First-principles data

| compound | symmetry | method | remark | result |
|---|---|---|---|---|
| YSc3GaN5 | R3m | PET-OMat-S (machine-learned potential) | - | shear modulus (Hill average) 88.84 GPa; Young's modulus (Hill average) 229.1 GPa; elastic constant C11 344.7 GPa; elastic constant C12 118.2 GPa; elastic constant C13 83.34 GPa; elastic constant C33 372.6 GPa |
| LaCd5 | P6/mmm | PET-OMat-S (machine-learned potential) | - | shear modulus (Hill average) 22.48 GPa; Young's modulus (Hill average) 59.26 GPa; elastic constant C11 82.87 GPa; elastic constant C12 44.47 GPa; elastic constant C13 36.72 GPa; elastic constant C33 86.15 GPa |
| Cu2In4SbPSe4 | C222 | DFT (PBEsol) | - | shear modulus (Hill average) 22.52 GPa; Young's modulus (Hill average) 59.89 GPa; Poisson's ratio (Hill average) 0.330; longitudinal speed of sound in a polycrystal 3.969 km/s; transverse speed of sound in a polycrystal 1.999 km/s; elastic Debye temperature 225.5 K |
| ordered Ga0.8Al0.2Sb | I-4 | PET-OMAD-S (machine-learned potential) | - | shear modulus (Hill average) 27.00 GPa; Young's modulus (Hill average) 68.33 GPa; elastic constant C11 78.66 GPa; elastic constant C12 30.24 GPa; elastic constant C13 36.75 GPa; elastic constant C33 72.50 GPa |
| ordered Ta0.5Nb0.5Mo | C2/m | SevenNet-0 (machine-learned potential) | - | shear modulus (Hill average) 35.33 GPa; Young's modulus (Hill average) 100.7 GPa; Poisson's ratio (Hill average) 0.425; longitudinal speed of sound in a polycrystal 4.886 km/s; transverse speed of sound in a polycrystal 1.762 km/s; elastic Debye temperature 231.8 K |
| Y2Mn4Sn3Si | Amm2 | SevenNet-l3i5 (machine-learned potential) | not the ground state | shear modulus (Hill average) 29.92 GPa; Young's modulus (Hill average) 79.18 GPa; highest zone-centre vibration of the computed cell 348.6 cm⁻¹; energy of mixing from YMn2Si2 and YMn2Sn2 in the I4/mmm structure 2.114 meV/atom; Poisson's ratio (Hill average) 0.323; longitudinal speed of sound in a polycrystal 4.091 km/s |
| Ag2LiGaF6 | Fm-3m | DFT (PBEsol) | - | shear modulus (Hill average) 27.50 GPa; Young's modulus (Hill average) 73.17 GPa; elastic constant C11 104.3 GPa; elastic constant C12 55.55 GPa; elastic constant C44 29.81 GPa |
| ScIn3O4Cl2Br2 | Fmm2 | HSE06+D3(BJ) | - | shear modulus (Hill average) 25.14 GPa; Young's modulus (Hill average) 62.51 GPa; highest zone-centre vibration of the computed cell 643.0 cm⁻¹; energy of mixing from Sc2O2ClBr and In2O2ClBr in the Pmm2 structure 18.94 meV/atom; Poisson's ratio (Hill average) 0.243 |
| CdSiS3 | R-3 | PET-OMat-S+D3(BJ) (machine-learned potential) | - | shear modulus (Hill average) 19.41 GPa; Young's modulus (Hill average) 53.91 GPa; elastic constant C11 157.5 GPa; elastic constant C12 73.88 GPa; elastic constant C13 41.70 GPa; elastic constant C33 115.5 GPa |
| ScPtAs | F-43m | DFT (r2SCAN) | - | shear modulus (Hill average) 49.76 GPa; Young's modulus (Hill average) 132.3 GPa; elastic constant C11 176.9 GPa; elastic constant C12 105.9 GPa; elastic constant C44 62.38 GPa; Poisson's ratio (Hill average) 0.330 |
| WRu5 | P-62m | PET-OMAD-S (machine-learned potential) | - | shear modulus (Hill average) 156.9 GPa; Young's modulus (Hill average) 404.6 GPa; elastic constant C11 524.9 GPa; elastic constant C12 215.8 GPa; elastic constant C13 202.6 GPa; elastic constant C33 592.0 GPa |
| MoSnPb | Ima2 | PET-OMat-S (machine-learned potential) | - | shear modulus (Hill average) 58.75 GPa; Young's modulus (Hill average) 147.0 GPa; highest zone-centre vibration of the computed cell 199.6 cm⁻¹; energy of mixing from MoSn2 and MoPb2 in the I4/mcm structure 13.24 meV/atom; Poisson's ratio (Hill average) 0.251; longitudinal speed of sound in a polycrystal 4.098 km/s |
| Pb2Sn2SeTe3 | R3m | MACE-MPA-0 (machine-learned potential) | - | shear modulus (Hill average) 15.23 GPa; Young's modulus (Hill average) 39.43 GPa; elastic constant C11 58.21 GPa; elastic constant C12 21.87 GPa; elastic constant C13 23.51 GPa; elastic constant C33 38.88 GPa |
| Li2YGaTe4 | I-4 | DFT (PBEsol) | - | shear modulus (Hill average) 5.63 GPa; Young's modulus (Hill average) 15.72 GPa; elastic constant C11 29.76 GPa; elastic constant C12 21.33 GPa; elastic constant C13 23.66 GPa |
| ordered GaP0.8As0.2 | I-4 | PET-OMat-S (machine-learned potential) | - | shear modulus (Hill average) 47.25 GPa; Young's modulus (Hill average) 116.4 GPa; elastic constant C11 126.2 GPa; elastic constant C12 40.35 GPa; elastic constant C13 50.21 GPa; elastic constant C33 116.6 GPa |
| Cs2Pt3Se4 | Fmmm | DFT (PBEsol) | - | shear modulus (Hill average) 8.47 GPa; Young's modulus (Hill average) 22.40 GPa; Poisson's ratio (Hill average) 0.322; longitudinal speed of sound in a polycrystal 2.077 km/s; transverse speed of sound in a polycrystal 1.064 km/s |
| InAl5P4Sb2 | P3m1 | PET-MAD-S 1.6 (machine-learned potential) | - | shear modulus (Hill average) 33.38 GPa; Young's modulus (Hill average) 85.75 GPa; elastic constant C11 111.0 GPa; elastic constant C12 42.80 GPa; elastic constant C13 38.16 GPa; elastic constant C33 138.2 GPa |
| cubic titanium disulfide | Fd-3m | PET-OMAD-S (machine-learned potential) | - | shear modulus (Hill average) 28.49 GPa; Young's modulus (Hill average) 71.65 GPa; elastic constant C11 76.18 GPa; elastic constant C12 35.72 GPa; elastic constant C44 35.85 GPa; Poisson's ratio (Hill average) 0.257 |
| Ba3GeSn2O9 | P-3m1 | DFT (PBEsol) | - | shear modulus (Hill average) 101.9 GPa; Young's modulus (Hill average) 250.8 GPa; elastic constant C11 295.7 GPa; elastic constant C12 88.96 GPa; elastic constant C13 81.97 GPa |
| CaMgS2O8 | R-3 | DFT (PBEsol) | - | shear modulus (Hill average) 35.90 GPa; Young's modulus (Hill average) 91.21 GPa; elastic constant C11 127.7 GPa; elastic constant C12 54.28 GPa; elastic constant C13 38.37 GPa |
| Ta2BeCo3 | R-3m | MACE-MPA-0 (machine-learned potential) | - | shear modulus (Hill average) 79.51 GPa; Young's modulus (Hill average) 211.7 GPa; elastic constant C11 349.8 GPa; elastic constant C12 154.2 GPa; elastic constant C13 137.4 GPa; elastic constant C33 327.1 GPa |
| InAl3As2Sb2 | Pm | PET-OMAD-S (machine-learned potential) | - | shear modulus (Hill average) 27.08 GPa; Young's modulus (Hill average) 69.86 GPa; highest zone-centre vibration of the computed cell 344.9 cm⁻¹; Poisson's ratio (Hill average) 0.290; Vickers hardness (empirical estimate) 4.089 GPa; longitudinal speed of sound in a polycrystal 4.503 km/s |
| FrLiCdTeSe | C2221 | PET-MAD-S 1.6+D3(BJ) (machine-learned potential) | - | shear modulus (Hill average) 14.53 GPa; Young's modulus (Hill average) 36.10 GPa; Poisson's ratio (Hill average) 0.242; longitudinal speed of sound in a polycrystal 2.728 km/s; transverse speed of sound in a polycrystal 1.591 km/s; elastic Debye temperature 165.9 K |
| BaCaW2O8 | I-4 | DFT (PBEsol) | - | shear modulus (Hill average) 26.25 GPa; Young's modulus (Hill average) 69.99 GPa; highest zone-centre vibration of the computed cell 916.7 cm⁻¹; energy of mixing from BaWO4 and CaWO4 in the I41/a structure 31.59 meV/atom; Poisson's ratio (Hill average) 0.333; longitudinal speed of sound in a polycrystal 4.066 km/s |
| Ir2CdAl | P4/mmm | PET-OMat-S (machine-learned potential) | - | shear modulus (Hill average) 86.87 GPa; Young's modulus (Hill average) 224.9 GPa; elastic constant C11 299.2 GPa; elastic constant C12 118.6 GPa; elastic constant C13 140.3 GPa; elastic constant C33 247.4 GPa |
| Ag2HgSnTeSe3 | Cm | PET-OMat-S (machine-learned potential) | - | shear modulus (Hill average) 13.12 GPa; Young's modulus (Hill average) 35.49 GPa; Poisson's ratio (Hill average) 0.352; longitudinal speed of sound in a polycrystal 3.067 km/s; transverse speed of sound in a polycrystal 1.464 km/s; elastic Debye temperature 156.9 K |
| Na2HfO3 (sodium hafnate) | C2/c | SevenNet-l3i5 (machine-learned potential) | - | shear modulus (Hill average) 27.59 GPa; Young's modulus (Hill average) 71.36 GPa; Poisson's ratio (Hill average) 0.293; longitudinal speed of sound in a polycrystal 4.362 km/s; transverse speed of sound in a polycrystal 2.358 km/s; elastic Debye temperature 316.3 K |
| Sr2SCl2 | P-3m1 | rev-vdW-DF2 | - | shear modulus (Hill average) 12.96 GPa; Young's modulus (Hill average) 33.28 GPa; elastic constant C11 62.68 GPa; elastic constant C12 26.12 GPa; elastic constant C13 25.19 GPa |
| Hf3NbC2N2 | Pmm2 | MACE-MPA-0 (machine-learned potential) | - | shear modulus (Hill average) 174.6 GPa; Young's modulus (Hill average) 434.1 GPa; Poisson's ratio (Hill average) 0.243; longitudinal speed of sound in a polycrystal 6.567 km/s; transverse speed of sound in a polycrystal 3.825 km/s; elastic Debye temperature 554.3 K |
| Sn2CdS2Se | P3m1 | PET-MAD-S 1.6 (machine-learned potential) | - | shear modulus (Hill average) 20.01 GPa; Young's modulus (Hill average) 53.55 GPa; elastic constant C11 83.79 GPa; elastic constant C12 44.69 GPa; elastic constant C13 41.98 GPa; elastic constant C33 73.15 GPa |
| Cd5ZnSeS3Te2 | Cm | Stillinger-Weber (force field) | - | shear modulus (Hill average) 31.52 GPa; Young's modulus (Hill average) 79.93 GPa; highest zone-centre vibration of the computed cell 404.1 cm⁻¹; energy of mixing from Cd5ZnSe4Te2 and Cd5ZnS4Te2 in the Cm structure -1.480 meV/atom; Poisson's ratio (Hill average) 0.268; longitudinal speed of sound in a polycrystal 4.304 km/s |
| MgZnCd2Te2Se2 | Cm | MACE-MPA-0 (machine-learned potential) | - | shear modulus (Hill average) 15.46 GPa; Young's modulus (Hill average) 41.15 GPa; highest zone-centre vibration of the computed cell 267.7 cm⁻¹; energy of mixing from MgZnCd2Te4 and MgZnCd2Se4 in the Cm structure 25.19 meV/atom; Poisson's ratio (Hill average) 0.331; longitudinal speed of sound in a polycrystal 3.539 km/s |